[GGA-PBEsol] Ru [P63/mmc], atomic I adsorbate on the (0001)-oriented surface, unreconstructed, with the B step (close-packed, with a triangular microfacet), on the vicinal (01-19) surface with terraces 10.5 Å wide on average, between A and B steps in turn, one I per 8.1 Å of step, with I at the step, in an fcc hollow, bonded to 2 Ru of the step's edge and 1 Ru of the terrace: vertical position with respect to the bulk-terminated step edge (positive upward) = 2.08 Å, lateral distance from the unrelaxed step edge (positive towards the lower terrace) = -0.74 Å, shortest I-Ru interatomic distance = 2.69 Å